gaseous SiHClBrI⁻, doublet, anion of: bromochloroiodosilane by ωB97X-D3(BJ) => Hirshfeld spin density on H 0.03, Hirshfeld spin density on Cl 0.05, Hirshfeld spin density on Br 0.18, Hirshfeld spin density on I 0.26